{"formula": "Pb3ZnSi5O14", "sg": "P321", "xc": "DFT-HSE06", "energy of formation [eV per atom]": -2.28}
{"formula": "N3 Nb1 P1", "sg": "No. 15", "xc": "DFT-r2SCAN", "volume [Å³ per atom]": 10.5}
{"formula": "Ca2AsH", "sg": "R-3m", "xc": "DFT-PBE", "density [g/cm³]": 2.80, "cohesive energy [eV/atom]": 3.05}
{"formula": "Cu1 Ga1 Rh2", "sg": "No. 225", "xc": "DFT-r2SCAN", "theoretical band gap [eV]": 0.00}